Crystal & Case & Theory & Remark & Formation energy from bulk rutile (P42/mnm) and free O$_2$ molecules at 0 K [meV per cation] & Energy of the parent bulk crystal relative to bulk rutile (P42/mnm) [meV per cation] \\
\hline
isolated slab of 6 cation layers cleaved from bulk brookite TiO$_2$ parallel to (100) & indexed with a = 9.2 Å, b = 5.4 Å, c = 5.1 Å, O adatoms in a peroxo configuration, 1 per 28 Å² cell on each face & HSE06 on r2SCAN+rVV10 geometries & not checked against measurements; these methods wrongly put other TiO2 phases below rutile & 352.8 & -41.7 \\